DFT results

SiHN(C(CH3)(NCH3))(CH3) adsorbed on Ru(10-15)
functional: rev-vdW-DF2
remark: some starts fell apart, so it may be short-lived
Bader net charge Q_ads: -0.22 e
adsorption-induced work function change at a coverage of one adsorbate per 1.35 nm²: -0.74 eV
highest unscaled harmonic adsorbate frequency ω_max: 3032 1/cm

Mo(C₆H₆)₂ adsorbed on H-precovered Mo(110) with 4.6 H atoms per nm², simulation cell of 1.75 nm² in the surface plane
functional: rev-vdW-DF2
Bader net charge Q_ads: -0.62 e
adsorption-induced work function shift Δφ: -0.93 eV
highest unscaled harmonic adsorbate frequency ω_max: 3099 1/cm